Computed values

Mg2TiO4 (space group P4122) was studied in HSE06 hybrid DFT, where its calculated smallest direct band-gap energy E_g,dir equals 5.24 eV.
Zn3Al (space group P63/mmc) was studied in r2SCAN+rVV10, where its volume per atom equals 14.9 A^3/atom.